Computed values

Compound	Space group	System	Method	Remark	Result
Zr2PtAu3	P4mm	Hf substituting for Zr (next to 6 Au and 4 Pt), 1 in 8	PET-OMat-S (machine-learned potential)	-	substitution energy E_sub -0.06 eV
Fe3Al	Fm-3m	Zr substituting for Al, 1 in 8	PBEsol	-	substitution energy E_sub 1.03 eV
ZrTi2N3	#190	-	r2SCAN	-	average DOS within approximately ±0.4 eV of the Fermi level 0.387 states/eV per atom; near-EF spin polarization -18.91 %; maximum local spin moment 0.633 μB; ΔH_mix relative to TiN (P-62m) and ZrN (P-62m) 16.73 meV per atom
(11-20) Sc2In2S surface	#166	film thickness 5.2 Å	r2SCAN	-	average DOS within approximately ±0.2 eV of the Fermi level 0.767 states/eV per atom
Mn2HfSnO6	#146	Ga substitutional on Mn (Ga_{Mn}) (6-fold site), 1-in-8 replacement	PBEsol	-	substitution energy E_sub 0.59 eV
CaAg2GaS4	I-42m	(100) surface, 6.8 Å film	HSE06	-	average DOS within approximately ±0.2 eV of the Fermi level 0.411 states/eV per atom
Bi2Pd	#225	Mg substitutional on Bi (Mg_{Bi}), 1-in-16 replacement	PBEsol	doubtful	substitution energy E_sub -0.29 eV
ZrTi6Sn4	C2/m	Al substituting for Sn (12-fold site), 1 in 12	HSE06	-	substitution energy E_sub 0.63 eV
AlAsO4	Cmmm	(100) surface, 12.0 Å film	LDA	doubtful: it includes the strain energy of another functional's geometry	surface energy 2.56 J/m^2
ordered Cd0.8Hg0.2Se0.2Te0.8	#82	In substitutional on Cd (In_{Cd}), dopant: In, 8.33%	PBEsol	-	calculated energy of the lowest unoccupied state relative to the highest occupied state 0.000 eV; calculated widest gap in the density of states around EF 0.295 eV
ScNi2B2C	-	(100)-oriented film, with a thickness of about 8 Å, orientation given in the ordered crystal's own axes	PBEsol	-	average DOS within approximately ±0.2 eV of the Fermi level 0.570 states/eV per atom
NbWMo2Si8	#139	neutral vacant Mo site (Va_{Mo}), 24-atom supercell, elemental reference states	HSE06	doubtful: it includes the strain energy of another functional's geometry	defect formation enthalpy ΔHf 4.76 eV
Al5Ga3Ge4O20	P1	-	r2SCAN	-	volume 11.7 Å3/atom
ordered Hf0.5Ti0.5S0.5Se1.5	-	neutral Ti-on-Hf antisite (Ti_{Hf}) in a sheet, 36-atom supercell, elemental reference states	HSE06	doubtful: it includes the strain energy of another functional's geometry	defect formation enthalpy ΔHf 0.73 eV
(010) ZrTiN surface	#12	film thickness 9.5 Å	r2SCAN	-	work function Φ 3.14 eV
Hf4AuC2S	P-6m2	N substituting for C, 1 in 8	r2SCAN	-	substitution energy E_sub -1.26 eV
In2B2As3Sb	#8	neutral In-on-Sb antisite (In_{Sb}), simulation box of 48 atoms	WC	-	average DOS within approximately ±0.4 eV of the Fermi level 0.139 states/eV per atom
Hf5TaC2	P3m1	N substituting for C (next to 3 Hf and 3 Ta), 25% N	HSE06	-	average DOS within approximately ±0.4 eV of the Fermi level 0.560 states/eV per atom
(101) Sc3Rh2Pt surface	#123	film thickness 9.1 Å	HSE06	-	work function Φ 3.20 eV
Pd5Ag4Zn	#123	-	PET-OMAD-S (machine-learned potential)	without LO-TO splitting	highest-frequency Γ mode without LO–TO splitting 226 cm^-1
Hg5ZnSeTe5	#1	neutral Zn self-interstitial (Zn_{i}), simulation box of 36 atoms	r2SCAN	-	maximum host-atom displacement 0.233 Å
TaNbC2	P31m	neutral Nb-on-Ta antisite (3-fold site), 36-atom cell, from the pure elements	PBEsol	-	defect formation enthalpy ΔHf -0.08 eV
(110) Ti2MoFe surface	#123	film thickness 4.3 Å	optPBE-vdW	-	work function Φ 4.23 eV
(110) Y2AuZn surface	#225	film thickness 10.0 Å	r2SCAN	-	average DOS within approximately ±0.2 eV of the Fermi level 0.640 states/eV per atom